Crystal; Symmetry; Case; Method; Remark; Result
Re_Mo with an adjacent S vacancy in freestanding single-layer 2H-MoS₂; -; -; rev-vdW-DF2; -; most stable charge with Fermi level in mid gap 0.00 e
amorphous 5:1:6 indium-gallium-zinc oxide; -; "Zn atom (bonded to 4 O; 2.75 Å from the defect) at interstitial H (charge -1; as H on metal; nearest metals Zn at 1.7 Å, Zn at 1.8 Å, Zn at 2.7 Å, Zn at 3.1 Å and Zn at 3.2 Å)"; HSE06 on r²SCAN geometries; "such values missed their lab check; a learned potential made the glass; usually not the lowest form at this charge"; quadrupole coupling C_Q of ⁶⁷Zn 13.1 MHz
monoclinic hafnia; -; yttrium substitutional on hafnium, charge +1, spin 1, about C1 symmetry, nucleus: O with 3 Hf at 2.05 to 2.16 Å, 2.67 Å from the atom with the most spin; HSE06 hybrid DFT; a lower, rearranged state exists; "isotropic ¹⁷O hyperfine coupling a -4.54 MHz; axial ¹⁷O hyperfine coupling b (A∥ = a + 2b) -4.46 MHz; quadrupole coupling eQVzz/h of ¹⁷O 0.90 MHz; field-gradient asymmetry η 0.63; net spin on the atom (in its Voronoi cell) 0.056 electrons; net s spin on the atom (in its PAW sphere) 0.002 electrons"
gas-phase dissociative ionization e⁻ + IrCp(CO)(SMe2) → IrCp(SMe2) + CO⁺ + 2 e⁻; -; -; PBE0-D3(BJ)//ωB97X-D3(BJ); "not checked against measurements; a ground state's spin is unsure"; thermochemical threshold energy at 0 K 17.10 eV
the Al vacancy on Al-terminated C2/m CuAl(11-1); -; top atoms shifted to the lowest form found in the cut's own cell, cell with β = 125°; r²SCAN + transition-state theory with r²SCAN vibrations; "this method missed its lab check on pure metals' adatoms; its lowest form is Al vacancy plus Al on Cu's site plus Cu on Al's site; another, rearranged cut of this plane is lower; this form of the face wouldn't be stable in equilibrium; the path runs obliquely to this direction"; "log10 of the defect's own diffusion coefficient in cm²/s at 300 °C (along [1-10]) -16.3; log10 of the surface mass-transport diffusivity δD in cm³/s at 100 °C (along [1-10], stoichiometric crystal) -37.3; log10 of the surface mass-transport diffusivity δD in cm³/s at 300 °C (along [1-10], stoichiometric crystal) -27.5; log10 of the surface mass-transport diffusivity δD in cm³/s at 400 °C (along [1-10], stoichiometric crystal) -24.8"
clean Ru(0001); -; "reaction Ru(EtCp)2 → C14H17Ru* + H* (by C-H scission; Ru(EtCp)2 = bis(ethylcyclopentadienyl)ruthenium) at a full inhibitor layer of HCOOH (bound by HCOOH → CHO2* + ½ H2; 7.6 per nm²), supercell area of 1.57 nm²"; optB88-vdW//r²SCAN+rVV10; "not checked against measurements; from a constrained structure, not a true saddle"; "transition-state energy (relative to the separated reactants) 2.62 eV; activation barrier (from the adsorbed state) 3.66 eV; shift of the transition-state energy by the inhibitor (inhibited less uninhibited surface, each at its best site) 4.29 eV"
rearranged configuration of a-Al₂O₃ with surface OH after HCl adsorption at 7.2 molecules/nm²; -; cell area 1.11 nm²; r²SCAN+rVV10; "a rebuilt layer, which a real surface needn't reach; one patch of a glass that a learned potential made"; shift of the vacuum level from the unmodified surface (against the potential deep in the slab) 1.81 eV
4-atom Cu cluster on bare Si0.5Ge0.5(100), with buckled dimers (p(2×2)); -; unreacted on the surface; HSE06+D3(BJ)//r²SCAN+rVV10; "the same calculation in r2SCAN+rVV10 missed its lab check; an atom lies within the surface"; energy of the heaped or upright form less the flat-lying form 0.38 eV
an isolated pair of neutral Cu and Os atoms; -; lowest electronic state found, relative to the separate atoms; scalar-relativistic MP2; not checked against measurements; "interaction energy (0.35 Å apart) 7749.3 eV; interaction energy (0.9 Å apart) 253.3 eV"
carbon-doped oxide (SiCOH) with one CH3 per Si (amorphous Si₂₂C₂₂O₃₃H₆₆ model); -; one CO molecule, at the bottleneck of one simulation cell, centered 1.5 Å from the nearest atom of the unperturbed glass, shortest guest–host contact O···H 2.38 Å; r²SCAN+rVV10; the glass is a bond-switching model; "length of the hop over the barrier 6.1 Å; largest net move of an atom of the glass in the hop over the barrier 1.5 Å; barrier of that single hop from its shallower side (at coarser settings) 0.31 eV; barrier of that single hop from its deeper side (at coarser settings) 0.64 eV"
first intermediate in the aqueous cleavage of the Si-O bond of SiF3-OSiH3 (a cluster model of SiO2) by two HF; -; "3 further explicit waters, etchant at 1 mol/L, its parts already together, associative path; at this point: adduct"; B3LYP-D4/C-PCM; -; Si-O distance (bond to the leaving group) 1.659 Å
clean Mo(110); -; "reaction Mo(CO)6 → Mo(CO)6* (between the inhibitors) at a full inhibitor layer of butylamine (bound by BuNH2 → C4H10N* + ½ H2; 5.9 per nm²), less one molecule per cell,, lateral cell area 1.54 nm², under 10 Pa of gas"; transition-state theory on optB88-vdW//r²SCAN+rVV10; "not checked against measurements; from a constrained structure, not a true saddle; its electronic state is in doubt; the top may be a constrained point on the way into the layer; with estimated vibrations"; "Arrhenius activation energy of the reaction from the adsorbed state (250 °C) 1.62 eV; log10 of the rate constant of the reaction from the adsorbed state in s⁻¹ (250 °C) -6.3"
a-Si₃N₄ with 4.3 NH₂/nm² and 4.3 NH/nm²; -; "reaction N-[C2H6ClSi]* + Ru(EtCp)2 → N-Ru(EtCp)* + [C2H6ClSi]EtCp (Ru(EtCp)2 = bis(ethylcyclopentadienyl)ruthenium) at a full inhibitor layer of dichlorodimethylsilane (bound by SiMe2Cl2 + H* → SiC2H6Cl* + HCl; 2.6 per nm²), less one molecule per cell,, lateral cell area 1.16 nm², under 10 Pa of gas"; transition-state theory on HSE06-D3(BJ)//r²SCAN+rVV10; "not checked against measurements; from a constrained structure, not a true saddle; its edge-sharing tetrahedra may be unusually reactive; one patch of a glass that a learned potential made; the slab has a lower form; with estimated vibrations"; log10 of the rate constant of the reaction from the adsorbed state in s⁻¹ (250 °C) -46.4
rhodium silicide (RhSi); P2₁3, No. 198; silicon-on-rhodium-site plus rhodium monovacancy pair; r2SCAN meta-GGA; this method missed its lab check on diffusion in compounds; effective formation energy (stoichiometric crystal at 300 °C) 4.99 eV
wurtzite GaN with Li on 12.5% of the cation sites and Ta on 12.5% of the cation sites; -; stress-free, one quasi-random Ga36Li6Ta6N48 cell; r2SCAN meta-GGA; not checked against measurements; longitudinal sound speed along c at open circuit 5.87 km/s
gaseous Ga(NMe2); -; -; PBE0-D3(BJ); -; "Ga-N distance (centre to ligand) 1.873 Å; intrinsic atomic orbital charge on the central Ga 0.34 e; Bader charge on the central Ga 0.58 e"
diamond cubic silicon; Fd3̄m, No. 227; substitutional ruthenium impurity, defect conc. 1E20/cm³, charge 0; HSE06 (partly with r²SCAN force constants) + T-matrix and Boltzmann transport; "the same calculation in r2SCAN missed its lab check; from a small supercell, whose images affect the defect strongly"; "lattice thermal conductivity at 300 K (with only the defect's mass change) 88.6 W/(m K); lattice thermal conductivity at 300 K (with only the defect's force-constant change) 135 W/(m K)"
the gas-phase dissociative ionization e⁻ + IrCp(CO)(PH3) → IrCp(PH3) + CO⁺ + 2 e⁻; -; -; r²SCAN-D4//ωB97X-D3(BJ); not checked against measurements; thermochemical threshold energy at 0 K 17.08 eV
iridium (Ir); Fm3̄m, No. 225; [011] step on the (100) surface, unreconstructed monatomic step, vicinal (11 1̄ 1) surface, terrace width 14.9 Å, Ir atom with coordination number 7 (cutoff 3.25 Å); DFT (PBEsol); -; "outward displacement from the bulk site (normal to the vicinal surface) -0.17 Å; mean change in its bond lengths from the bulk -2.3 %; centre of its occupied d states (relative to the Fermi level) -2.85 eV"
gas-phase dissociative ionization e⁻ + HfCp2Me → HfCp2⁺ + CH3 + 2 e⁻; -; -; B2GP-PLYP-D3(BJ)//ωB97X-D3(BJ); not checked against measurements; thermochemical threshold energy at 0 K 8.50 eV
a-SiN:H with 20 at.% H (Si₄₄N₆₂H₂₆ model); -; reaction Si-H + H2O → Si-OH + H2 of one molecule with one Si-H bond, at one 1.47 Å bond picked as typical, with the attacked Si bonded to 1 H and 3 N, and the leaving H to 1 Si, in the product; r²SCAN+rVV10; the glass is a bond-switching model; "Bader charge of the attacked Si 3.13 e; Bader charge of the molecule's O -1.46 e"
α-cristobalite SiO₂(101) at a single-silanol coverage of 4.9 groups/nm²; -; etch step (*O)3Si(OH) + HCOOH(g) → (*O)2Si(OCHO)(OH) + *OH (HCOOH breaking the Si-O back bond), in-plane cell area of 1.63 nm²; rev-vdW-DF2//r²SCAN+rVV10; r2SCAN+rVV10 missed its lab check on barriers; "activation barrier (from the adsorbed state) 1.59 eV; transition-state energy (relative to the separated reactants) 0.80 eV; reverse barrier 0.04 eV; overall barrier (largest rise from any state to a later one) 1.59 eV"
the gas-phase reaction SnMe3(acac) → SnMe2(acac) + Me; -; acac: acetylacetonato; r²SCAN-D4//PBE0-D3(BJ); -; bond dissociation enthalpy at 298 K 249.3 kJ/mol
amorphous In-Ga-Zn oxide (In:Ga:Zn = 2:2:1); -; "Ga atom (neighbours O at 1.79, 1.82, 1.83 and 1.92 Å; nearest metal Zn at 2.89 Å), defect-free, quenched sample 2"; r2SCAN meta-GGA; "not checked against measurements; a learned potential made the glass"; initial-state Ga 1s binding-energy shift (relative to its element's mean in the defect-free film) -0.15 eV
gas-phase dissociation Si(CH2Ph)Cl3⁺ → Si(CH2Ph)Cl2 + Cl⁺; -; -; ωB97M-V//ωB97X-D3(BJ); not checked against measurements; dissociation energy at 0 K 9.24 eV
Si(OCH₃)₄ + Al(CH₃)₃ → Si(CH₃)(OCH₃)₃ + Al(CH₃O)(CH₃)₂ (gas-phase ligand exchange); -; -; transition-state theory with Eckart tunneling on r²SCAN-D4//ωB97X-D3(BJ); not checked against measurements; "log10 of the rate constant in cm³ molecule⁻¹ s⁻¹ (100 °C, high-pressure limit) -19.9; log10 of the rate constant in cm³ molecule⁻¹ s⁻¹ (200 °C, high-pressure limit) -19.1; log10 of the rate constant in cm³ molecule⁻¹ s⁻¹ (300 °C, high-pressure limit) -18.5; log10 of the rate constant in cm³ molecule⁻¹ s⁻¹ (400 °C, high-pressure limit) -18.0"
clean W(110); -; reaction MoOF4 → MoF4* + O*, supercell area of 1.13 nm²; RPBE//r²SCAN+rVV10; "not checked against measurements; a structure isn't fully relaxed"; reaction energy (from the separated reactants to the adsorbed products) -2.83 eV
substitutional O at the N site in an amorphous SiO₂ stack between TiN(001) electrodes with 1.7 extra O/nm²; -; 4.2 Å deep in the electrode from interface 2, site with 6 Ti nearest neighbours, areal density 8.6×10¹³ cm⁻²; r2SCAN meta-GGA; "one site in one model; not checked against measurements"; formation energy at the electrode's Fermi level (against O2 molecules and N2 molecules) -1.54 eV
amorphous HfO₂ film between (0001)-oriented ruthenium electrodes; -; mean line of the regular O atoms 3 to 5.5 Å from the metal in the amorphous HfO2 in a stack; LAK ΔSCF on r²SCAN geometries; "one small model of the interface; the stack has a lower, rebuilt form; the oxide's binding energies are probably too high"; core-level O 1s binding energy (from the Fermi level, calibrated to one measured line) 530.26 eV
transition state of the gas-phase reaction MoO2Br2 + Si(OH)(OSiH3)3 → MoO2(OSi(OSiH3)3)Br + HBr; -; "singlet path; second reactant: a molecular model of a lone silanol; surface modeled: silica"; ωB97X-D3(BJ); -; "Mo-Br distance (breaking bond) 2.87 Å; Mo-Br Mayer bond order (breaking bond) 0.48; H-O distance (breaking bond) 1.40 Å; H-O Mayer bond order (breaking bond) 0.20; Mo-O distance (forming bond) 1.98 Å; Mo-O Mayer bond order (forming bond) 0.61"
AlN(0001), with NH2 on three in four of the top Al atoms and NH3 on the rest, carrying the product of N-H* + Mo(NtBu)2(NMe2)2 → N-Mo(NtBu)2(NMe2)* + HNMe2; -; H2 adsorbed, supercell area of 1.00 nm²; ωB97M-V//r²SCAN+rVV10; "not checked against measurements; the polar slab has an unscreened field; the precursor's own reaction is doubtful"; molecular adsorption energy (negative if bound) -0.14 eV
amorphous gallium zinc oxide with an atomic Ga:Zn ratio of 5:1; -; "O atom (bonded to 3 Ga; 2.91 Å from the defect) at interstitial H (charge +1; as a hydroxyl; nearest metals Ga at 2.4 Å, Zn at 2.4 Å, Ga at 2.6 Å, Ga at 3.1 Å and Ga at 3.2 Å)"; r2SCAN meta-GGA; "not checked against measurements; a learned potential made the glass; without the cell's charged background, about 0.2 eV higher per unit of positive charge; with the core hole its sign may differ"; "initial-state O 1s binding-energy shift (relative to its element's mean in the defect-free film) 0.30 eV; initial-state O 1s binding-energy shift (relative to the same atom without the defect) 0.87 eV"